r²SCAN predicts that AuAg₂Pt₃Ca₃Sr₃ [C2, #5] ((100) in-plane biaxial strain of -1.2%) has a density of states within about 0.4 eV of the Fermi level of 0.383 states/eV per atom, an energy relative to the unstrained cell of 2.451 meV/atom and a mean in-plane stress, positive in tension of -1.275 GPa.
r²SCAN gives CuPSe [Pnma, #62] a density of states within about 0.4 eV of the Fermi level of 0.187 states/eV per atom.
r²SCAN gives PdBaGe₃ [Fmm2, #42] a density of states within about 0.4 eV of the Fermi level of 0.336 states/eV per atom and a highest zone-centre vibration of the computed cell of 207.6 cm⁻¹.
PBEsol+SOC predicts that Ni₃Ir₅Co [P31m, #157] has a density of states within about 0.4 eV of the Fermi level of 1.430 states/eV per atom, a largest spin moment on one atom of 1.005 μB and a largest orbital moment on one atom, in size of 0.035 μB.
HSE06 gives ordered Ba₂.₅Ca₁.₅Cd [P1, #1] a density of states within about 0.4 eV of the Fermi level of 1.027 states/eV per atom, a shear modulus (Hill average) of 6.75 GPa, a Young's modulus (Hill average) of 17.07 GPa, a highest zone-centre vibration of the computed cell of 119.9 cm⁻¹, an energy of mixing from Ca4Cd and Ba4Cd in the I4/m structure of 26.95 meV/atom and a Poisson's ratio (Hill average) of 0.264.
PBEsol predicts that ordered PbSe₁.₅S₀.₅ [R-3m, #166] has a density of states within about 0.4 eV of the Fermi level of 0.624 states/eV per atom, a highest zone-centre vibration of the computed cell of 234.4 cm⁻¹ and an energy of mixing from PbS2 and PbSe2 in the Fd-3m structure of 2.873 meV/atom.
r2SCAN+rVV10 gives FeCN₂ [R-3m, #166] (lattice fixed to that of MnCN₂) (remark: doubtful: the run may have ended in a false, metastable or unconverged electronic or spin state) a density of states within about 0.4 eV of the Fermi level of 0.490 states/eV per atom.
LDA predicts that Si5C [P-6m2] has a density of states within about 0.4 eV of the Fermi level of 0.125 states/eV per atom.